First-principles data

## P6₃mc phase of ZnO with 1.39% of its oxygen atoms replaced by hydrogen (5.9×10²⁰ cm⁻³), periodic dopants in charge state q = 0, undoped lattice parameters from r2SCAN, w/o SOC
TASK on r²SCAN geometries results
remark: the same calculation in HSE06 missed its lab check
optical band gap widening of the undoped host with the same number of electrons in the rigid-band model: 0.882 eV
electron effective mass from the plasma frequency (undoped host, rigid bands, same n): 0.398 m₀
unscreened plasma energy of the undoped host in the rigid-band approximation at the same electron concentration: 1.43 eV

## hydroxylated α-cristobalite SiO2(101) with 4.9 single silanols per nm², reaction O-La(iPrCp)2* + O3 → O-La(iPrCp)(iPrCpO3)* (oxidant's insertion; following O-H* + La(iPrCp)3 → O-La(iPrCp)2* + iPrCpH; the grafted La is bonded to two O and two OH of the surface), lateral cell area of 1.63 nm²
r²SCAN+rVV10 results
remark: the reference surface relaxed to a lower form
distance between C and O at the transition state, the shorter of two bonds the reaction forms: 1.71 Å
TS bond distance C-O, longer of the two bonds formed in the reaction: 2.33 Å
lower bound on the size of the imaginary frequency along the reaction coordinate at the TS: 280 cm-1

## the gas-phase protolysis WOCl4 + CH3SH → WO(CH3S)Cl3 + HCl
ωB97M-V//ωB97X-D3(BJ) results
remark: this method missed its lab check on activation energies
activation enthalpy ΔH‡ at 298 K for the singlet pathway from isolated reactants: 18.5 kJ/mol

## amorphous oxide of In and Ga in the atomic ratio 1:5, Ga atom (bonded to 4 O at 1.83 to 1.88 Å) (the higher in coupling of 2 such), pristine, quenched model 5
HSE06 on r²SCAN geometries results
remark: such values missed their lab check; a learned potential made the glass
C_Q(⁷¹Ga): -11.4 MHz

## monoclinic Ga2O3, complex of a S substitutional on O and a Fe substitutional on Ga, charge +2, spin 5/2, on the O site with 3 Ga at a mean 1.91 Å and the Ga site with 6 O at a mean 2.00 Å, about C1 symmetry, nucleus: Ga with 4 O at 1.84 to 1.86 Å, 3.37 Å from the atom with the most spin
PBEsol on HSE06 geometries results
remark: the sign means little, as η is near 1
nuclear quadrupole coupling constant (NQCC) of gallium-69: -13.7 MHz

## S at the fcc Au Σ5 (210)[001] symmetric tilt GB, one solute per 0.76 nm² of GB, occupying the most loosely packed Au site
r2SCAN results
remark: this method missed its lab check
energy change on moving the solute from a substitutional site in bulk Au to the segregation site: -0.57 eV

## reaction Rh(EtCp)(cod)* + O* → Rh(EtCp)* + cyclo[CH(O)CH2CH2CHCHCH2CH2CH]* on Rh(100), cod: 1,5-cyclooctadiene
harmonic transition-state theory on r²SCAN+rVV10//rev-vdW-DF2 results
remark: the same calculation in rev-vdW-DF2 missed its lab check on barriers; only an estimate, as no saddle converged
log10 of the reverse rate constant in s⁻¹ at 300 °C, per site at unit coverages: -30.6

## W (space group Im-3m), kink in the step along [1-11] on the (110) surface, unreconstructed, from the vicinal (17 14 -5) surface with kinks 11.8 Å apart and terraces 9.2 Å wide, for the W atom with 11 neighbours within 3.28 Å
PBEsol results
displacement Δz from the ideal bulk site along the outward normal of the vicinal surface: 0.00 Å
mean bond strain with respect to the bulk crystal: -0.5 %
mean energy of the filled d states (EF set to zero): -2.57 eV

## the reaction Ti(CH3)2Cp2* → Ti(CH3)Cp2* + CH3* on Si-terminated C54-TiSi2(111) precovered with 17.6 Ti per nm², 1.82 nm² cell
harmonic transition-state theory on optB88-vdW//rev-vdW-DF2 results
remark: the same calculation in rev-vdW-DF2 missed its lab check on clean surfaces' barriers; the program warned about an electronic state; it may split as it lands; a lower path, on which other bonds change too, may exist; only an estimate, as no saddle converged; may be too fast, as any rise to the separated fragments isn't counted
log10 k_fwd (s⁻¹) at 200 °C: 9.9
log10 k_fwd (s⁻¹) at 300 °C: 10.7
log10 k_fwd (s⁻¹) at 400 °C: 11.2

## initially bare rutile SnO2(110), after adsorbing 4.7 HBr per nm², 1.29 nm² cell
r²SCAN+rVV10 results
remark: sensitive to the slab's thickness
Q_Bader (mean, before modification) of surface Sn that ends up bonded to 1 added Br: 2.53 e
mean net atomic charge (Bader) after modification, surface Sn with 1 added Br neighbors: 2.48 e
mean d(Sn–O) of intact back bonds, pre-modification, surface Sn receiving 1 added Br: 2.035 Å
average length of the unbroken Sn–O back bonds after surface modification, for surface Sn atoms with 1 added Br attached: 2.072 Å

## reaction Cu(P(CH3)3)(acac)(g) + 7/2 O3(g) → Cu(s) + CH3C(O)CHCO(g) + P(CH3)3(g) + CO2(g) + 7/2 O2(g) + 3/2 H2O(g), acac: acetylacetonate
ωB97M-V with measured sublimation enthalpies results
remark: this method missed its lab check
ΔH(298 K) of reaction: -12.81 eV

## aqueous cleavage of the Si-B bond of SiH2(OH)-BH3⁻ (a cluster model of boron-doped silicon) by acid hydrolysis with H3O⁺, reactants plus 3 explicit H2O, etchant conc. 1 M, direct non-adduct route
ωB97M-V/C-PCM//B3LYP-D4 results
remark: this method missed its lab check; probably too high, as the hydronium must stay beside the bond
relative Gibbs energy of the pre-reactive complex (25 °C, separated reactants as zero): 11.0 kJ/mol
Gibbs free energy change from the isolated reactants to the first transition state, which involves hydrogen transfer, at 25 °C: 53.4 kJ/mol
ΔG(INT) vs. separated reactants (bond intact, 25 °C): -13.1 kJ/mol
second-transition-state Gibbs free energy relative to the reactant asymptote, Si-O forms and Si-B breaks, 25 °C: -5.8 kJ/mol
G(product complex) − G(separated reactants) at 25 °C: -70.0 kJ/mol